tetragonal Mn-Fe-Co compound MnFeCo2 (P4/mmm) by r2SCAN (remark: 33% if the elements aren't told apart) → percentage of total facet area from the dominant form in the equilibrium morphology 22 %
orthorhombic CdSnSbAs (I212121) by r²SCAN+rVV10 (remark: 44% if the elements aren't told apart) → percentage of total facet area from the dominant form in the equilibrium morphology 28 %